Compound, Symmetry, Case, Functional, Result
silicon-I, -, "carbon–platinum complex (C_Si–Pt_Si), charge -1, spin 1/2, about Cs symmetry, nucleus: Pt with 1 C at 2.19 Å and 3 Si at 2.34 to 2.40 Å, part of the defect and with the most spin", PBEsol on HSE06 geometries, spin density integrated over the atom's Voronoi cell 0.139 electrons
4H-SiC, P63mc, "interstitial Fe, 4H polytype, charge 0, spin 1, about C3v symmetry, nucleus: Si with 4 C at 1.84 to 1.88 Å, 3.67 Å from the atom with the most spin", HSE06, spin density integrated over the atom's Voronoi cell 0.017 electrons; s-orbital spin population in the atom's PAW sphere -0.002 electrons; p-orbital spin population in the atom's PAW sphere -0.005 electrons; d-orbital spin population in the atom's PAW sphere 0.010 electrons
monoclinic HfO2, P21/c, "interstitial W, charge +1, spin 1/2, about C1 symmetry, nucleus: Hf with 7 O at 2.04 to 2.26 Å, 4.94 Å from the atom with the most spin", HSE06, spin density integrated over the atom's Voronoi cell 0.007 electrons; p-orbital spin population in the atom's PAW sphere 0.001 electrons; d-orbital spin population in the atom's PAW sphere 0.006 electrons
beta-silicon nitride, -, "magnesium–oxygen complex (Mg_Si–O_N), charge 0, spin 1/2, on the N site with 3 Si at a mean 1.74 Å, about C1 symmetry, nucleus: Si with 4 N at 1.72 to 1.74 Å, 1.74 Å from the atom with the most spin, the lower in isotropic coupling's size of 2 such", PBEsol on HSE06 geometries, spin density integrated over the atom's Voronoi cell 0.006 electrons
alpha-quartz silica, -, "boron–magnesium complex (B_Si–Mg_Si), charge -2, spin 1/2, about C1 symmetry, nucleus: Si with 4 O at 1.59 to 1.62 Å, 3.48 Å from the atom with the most spin", HSE06, spin density integrated over the atom's Voronoi cell 0.001 electrons; d-orbital spin population in the atom's PAW sphere 0.001 electrons